We ran PBEsol on r2SCAN+rVV10 geometries on a freestanding Hf0.5Zr0.5O2 membrane with (100) faces and 8 cation layers, derived from the tetragonal P42/nmc polymorph (indexed on a 3.6 × 3.6 × 5.2 Å cell, Hf and Zr in alternate planes, with 1 × (O replaced by 2 Cl) on each face per 37 Å² cell) (remark: not checked against measurements; the bare film is only metastable) and found that its energy change from the bare film (per O replaced by 2 Cl, taking up HCl and giving off H2O, negative if favorable) is -2.521 eV. When a free-standing (011) film of 8 cation layers cut from polar orthorhombic (Pca21) HfO2 (polar axis c, with 1 H2O taken up on each face and 1 × (H⁺ taken off on the positive face and H⁺ added on the negative face) per 37 Å² cell) is calculated with LDA on r2SCAN+rVV10 geometries (remark: not checked against measurements; the bare film is only metastable), the energy change from the bare film (per cell, taking up H2O, negative if favorable) is -5.125 eV. We ran r2SCAN+rVV10 on a free-standing (100) film of 6 cation layers cut from antipolar orthorhombic (Pbca) ZrO2 (indexed on a 10.1 × 5.3 × 5.1 Å cell, with 1 HF taken up on each face per 27 Å² cell) (remark: not checked against measurements; the bare film is only metastable) and found that its energy change from the bare film (per HF taken up, negative if favorable) is -2.410 eV.